Computed values

r²SCAN+SOC gives Y2AgCu4Ga3 (C222) a density of states within about 0.4 eV of the Fermi level of 0.503 states/eV per atom.
DFT-PBEsol predicts that Li2AuGe (F-43m) has a density of states within about 0.4 eV of the Fermi level of 0.242 states/eV per atom.
r²SCAN+D3(BJ)-ATM predicts that Pt5SSe5Te4 (P3m1) has a density of states within about 0.4 eV of the Fermi level of 0.294 states/eV per atom.
DFT-PBEsol predicts that Pt2Cu (P3m1) has a density of states within about 0.4 eV of the Fermi level of 0.831 states/eV per atom.
MS-B86bl predicts that the neutral Ru_i defect in La9Ru4In5 (I4/mmm) (36-atom supercell) has a density of states within about 0.4 eV of the Fermi level of 0.691 states/eV per atom.
vdW-DF2 predicts that the neutral V_Ti defect (site 1 of 3) in TiCu2Al (P4mm) (48-atom supercell) has a density of states within about 0.4 eV of the Fermi level of 0.446 states/eV per atom.
DFT-HSE06 gives Ba6PtNi (P-31c) a density of states within about 0.4 eV of the Fermi level of 0.697 states/eV per atom.
DFT-PBEsol predicts that SnGe (R3m) has a density of states within about 0.4 eV of the Fermi level of 0.077 states/eV per atom.
HISS predicts that the Cu_Mn defect in CrMn2Pt (P4/mmm) (25% Cu doping) (remark: doubtful: the cell isn't fully relaxed) has a density of states within about 0.4 eV of the Fermi level of 0.359 states/eV per atom, a spin polarisation near the Fermi level of -23.33 %, a net spin moment of the cell of 22.69 μB and a largest spin moment on one atom of 4.544 μB.
MS-B86bl gives a neutral Sc-on-Ir antisite in Sc4IrAl3 (Pmmm) (32-atom cell) a density of states within about 0.4 eV of the Fermi level of 0.566 states/eV per atom.
DFT-r2SCAN predicts that the neutral V_Ba defect in Ba2Sr7 (P-3m1) (36-atom supercell) has a density of states within about 0.4 eV of the Fermi level of 1.446 states/eV per atom.
DFT-r2SCAN predicts that Sr2Ga3Al (P-6m2) has a density of states within about 0.4 eV of the Fermi level of 0.406 states/eV per atom.
vdW-DF2 predicts that the Hf_Ca defect (next to 6 Ba and 6 Ca) in Ba2Ca7 (P-31m) (14.3% Hf doping) has a density of states within about 0.4 eV of the Fermi level of 1.631 states/eV per atom.
BEEF-vdW gives the neutral V_Te defect in Pd5Ag2Te (I4mm) (32-atom supercell) a density of states within about 0.4 eV of the Fermi level of 0.544 states/eV per atom.
DFT-r2SCAN gives a neutral N vacancy in Zr8C4N3O (R-3m) (32-atom cell) a density of states within about 0.4 eV of the Fermi level of 0.261 states/eV per atom.
DFT-HSE06 gives the neutral V_Sr defect in Sr2Ag3InGa4 (P-4m2) (30-atom supercell) a density of states within about 0.4 eV of the Fermi level of 0.421 states/eV per atom.